The (010) surface of Nb2AsP (#44) (5.1 Å film) was studied in optB88-vdW, where its density of states within about 0.2 eV of the Fermi level equals 0.877 states/eV per atom.

Within GGA-PBE, a (110) film of MnO (about 9 Å thick) (remark: not the ground state) is found to have a work function of 3.44 eV.